First-principles data

Formula	Space group	Case	Theory	Ionization energy [eV]
BaSnIr₂O₆	P6₃/m	(0001) slab	r²SCAN	1.18